Simulation summary

the study of a defect (r2SCAN+rVV10, against HSE06's band edges) gives As on S's site in SO2F2 in P41212 a ΔHf of the defect at EF = E_VBM + Eg/2 in its most favorable growth limit of 2.48 eV.
the study of a defect (r2SCAN, against HSE06's band edges) gives interstitial S in Hf2ON2 in P1 a ΔHf of the defect at EF = E_VBM + Eg/2 in its most favorable growth limit of 5.12 eV and an interstitial formation energy at mid-gap (elemental reference) of 3.22 eV.
the study of a defect (r2SCAN, against HSE06's band edges) gives a Li_i center in zinc-blende ZnSe in F-43m, no. 216 a ΔHf of the defect at EF = E_VBM + Eg/2 in its most favorable growth limit of 0.35 eV and an interstitial formation energy at mid-gap (elemental reference) of -0.94 eV.
the study of a defect (r2SCAN+rVV10, against HSE06's band edges) gives a Ne_i center in AsMgPSn in I212121, no. 24 a ΔHf of the defect at EF = E_VBM + Eg/2 in its most favorable growth limit of 1.05 eV and an interstitial formation energy at mid-gap (elemental reference) of 1.05 eV.
the study of a defect (r2SCAN, against HSE06's band edges) predicts that a Cu_i center in pyrochlore LHO in Fd-3m, no. 227 has a ΔHf of the defect at EF = E_VBM + Eg/2 in its most favorable growth limit of 2.50 eV and an interstitial formation energy at mid-gap (elemental reference) of 2.50 eV.
the study of a defect (r2SCAN, against HSE06's band edges) predicts that interstitial Zn in PdSe2 in C2/c has a ΔHf of the defect at EF = E_VBM + Eg/2 in its most favorable growth limit of 1.18 eV and an interstitial formation energy at mid-gap (elemental reference) of -0.34 eV.
the study of a defect (r2SCAN, against HSE06's band edges) gives an Al_i center in Ag2In2S5Zn in Cm, no. 8 a ΔHf of the defect at EF = E_VBM + Eg/2 in its most favorable growth limit of 2.23 eV.
the study of a defect (r2SCAN, against HSE06's band edges) predicts that a Ga_Ti center in brookite titanium(IV) oxide in Pbca, no. 61 has a ΔHf of the defect at EF = E_VBM + Eg/2 in its most favorable growth limit of 0.72 eV and a mid-gap defect formation energy minimised over sites and allowed chemical potentials of 0.72 eV.
the study of a defect (r2SCAN, against HSE06's band edges, with one trapped carrier's self-interaction removed) predicts that a Pt_Ge center in chalcopyrite magnesium germanium diarsenide has a ΔHf of the defect at EF = E_VBM + Eg/2 in its most favorable growth limit of 2.80 eV.
the study of a defect (r2SCAN+rVV10, against HSE06's band edges) predicts that an O_i center in CdI2-type silicon(IV) sulfide has a ΔHf of the defect at EF = E_VBM + Eg/2 in its most favorable growth limit of 2.41 eV and an interstitial formation energy at mid-gap (elemental reference) of -1.19 eV.
the study of a defect (r2SCAN, against HSE06's band edges) gives a P_O center in tetragonal barium dioxide in I4/mmm, no. 139 a ΔHf of the defect at EF = E_VBM + Eg/2 in its most favorable growth limit of 9.70 eV.
the study of a defect (r2SCAN+rVV10, against HSE06's band edges, with one trapped carrier's self-interaction removed) predicts that an Au_Mg center in Cd2MgSe4Zn in I-4, no. 82 has a ΔHf of the defect at EF = E_VBM + Eg/2 in its most favorable growth limit of 1.03 eV and a mid-gap defect formation energy minimised over sites and allowed chemical potentials of 1.03 eV.
the study of a defect (r2SCAN, against HSE06's band edges) gives a Fe_Si center in Cu2Se2SiTe2Zn in C2, no. 5 a ΔHf of the defect at EF = E_VBM + Eg/2 in its most favorable growth limit of 0.27 eV.
the study of a defect (r2SCAN, against HSE06's band edges) gives an O_i center in Al2Fe3Si3 in P-1, no. 2 a ΔHf of the defect at EF = E_VBM + Eg/2 in its most favorable growth limit of 3.63 eV and an interstitial formation energy at mid-gap (elemental reference) of -1.71 eV.
the study of a defect (r2SCAN, against HSE06's band edges) gives Cu on Be's site in Be2GeSiN4 in I-4 a ΔHf of the defect at EF = E_VBM + Eg/2 in its most favorable growth limit of 2.92 eV.
the study of a defect (r2SCAN, against HSE06's band edges, with one trapped carrier's self-interaction removed) gives a Li_Mg center in MgO6PdSm2 in P21/c, no. 14 a ΔHf of the defect at EF = E_VBM + Eg/2 in its most favorable growth limit of 0.25 eV.
the study of a defect (r2SCAN, against HSE06's band edges) gives interstitial Ni in Ag2CuPSe4 in I-4 a ΔHf of the defect at EF = E_VBM + Eg/2 in its most favorable growth limit of 1.42 eV and an interstitial formation energy at mid-gap (elemental reference) of 0.62 eV.
the study of a defect (r2SCAN, against HSE06's band edges) gives a Pd_i center in MgS2Zn in P-4m2, no. 115 a ΔHf of the defect at EF = E_VBM + Eg/2 in its most favorable growth limit of 1.60 eV and an interstitial formation energy at mid-gap (elemental reference) of 1.47 eV.
the study of a defect (r2SCAN, against HSE06's band edges, with one trapped carrier's self-interaction removed) gives interstitial Na in ZrSn2O6 in P-31m a ΔHf of the defect at EF = E_VBM + Eg/2 in its most favorable growth limit of 0.66 eV and an interstitial formation energy at mid-gap (elemental reference) of -0.91 eV.
the study of a defect (r2SCAN+rVV10, against HSE06's band edges) predicts that a Pd_i center in As4HgIn4Se in R3m, no. 160 has a ΔHf of the defect at EF = E_VBM + Eg/2 in its most favorable growth limit of 1.82 eV and an interstitial formation energy at mid-gap (elemental reference) of 0.74 eV.
the study of a defect (r2SCAN+rVV10, against HSE06's band edges) gives interstitial Mg in BaBi2O4 in C2/m a ΔHf of the defect at EF = E_VBM + Eg/2 in its most favorable growth limit of 0.97 eV and an interstitial formation energy at mid-gap (elemental reference) of -2.79 eV.
the study of a defect (r2SCAN, against HSE06's band edges, with one trapped carrier's self-interaction removed) gives Cs on Ba's site in BaTe2O6 in Cmcm a ΔHf of the defect at EF = E_VBM + Eg/2 in its most favorable growth limit of 0.47 eV.
the study of a defect (r2SCAN+rVV10, against HSE06's band edges) gives a Cr_Sb center in SSb2Se2 in R-3m, no. 166 a ΔHf of the defect at EF = E_VBM + Eg/2 in its most favorable growth limit of 0.35 eV.
the study of a defect (r2SCAN+rVV10, against HSE06's band edges) predicts that a Cl_i center in stannite-type Cu2SiTe4Zn has a ΔHf of the defect at EF = E_VBM + Eg/2 in its most favorable growth limit of 2.99 eV and an interstitial formation energy at mid-gap (elemental reference) of 1.12 eV.
the study of a defect (r2SCAN, against HSE06's band edges) predicts that an In_Cd center in As4CdMgSi2 in I-4, no. 82 has a ΔHf of the defect at EF = E_VBM + Eg/2 in its most favorable growth limit of 0.36 eV and a mid-gap defect formation energy minimised over sites and allowed chemical potentials of 0.36 eV.
the study of a defect (r2SCAN+rVV10, against HSE06's band edges) gives a Mg_i center in scandium sesquitelluride (Sc2Te3) in Fddd, no. 70 a ΔHf of the defect at EF = E_VBM + Eg/2 in its most favorable growth limit of -0.09 eV and an interstitial formation energy at mid-gap (elemental reference) of -0.89 eV.
the study of a defect (r2SCAN, against HSE06's band edges, with one trapped carrier's self-interaction removed) predicts that a Mg_Al center in Al2GeTe in I-42d, no. 122 has a ΔHf of the defect at EF = E_VBM + Eg/2 in its most favorable growth limit of 1.10 eV.
the study of a defect (r2SCAN, against HSE06's band edges, with one trapped carrier's self-interaction removed) predicts that a V_Sn center in thoreaulite (O6SnTa2) has a ΔHf of the defect at EF = E_VBM + Eg/2 in its most favorable growth limit of 0.87 eV and a mid-gap defect formation energy minimised over sites and allowed chemical potentials of 0.87 eV.
the study of a defect (r2SCAN, against HSE06's band edges) gives a C_i center in pseudowollastonite-type strontium metagermanate in C2/c, no. 15 a ΔHf of the defect at EF = E_VBM + Eg/2 in its most favorable growth limit of 3.71 eV and an interstitial formation energy at mid-gap (elemental reference) of 3.71 eV.
the study of a defect (r2SCAN+rVV10, against HSE06's band edges) predicts that a Mg_i center in BiGa2P in I-42d, no. 122 has a ΔHf of the defect at EF = E_VBM + Eg/2 in its most favorable growth limit of 1.58 eV and an interstitial formation energy at mid-gap (elemental reference) of 0.92 eV.
the study of a defect (r2SCAN+rVV10, against HSE06's band edges) gives a P_S center in Ag2CdSSe3Si in Cm, no. 8 a ΔHf of the defect at EF = E_VBM + Eg/2 in its most favorable growth limit of 0.71 eV.
the study of a defect (r2SCAN, against HSE06's band edges) predicts that a Sn_i center in spinel magnesium orthogermanate has a ΔHf of the defect at EF = E_VBM + Eg/2 in its most favorable growth limit of 5.39 eV and an interstitial formation energy at mid-gap (elemental reference) of 5.39 eV.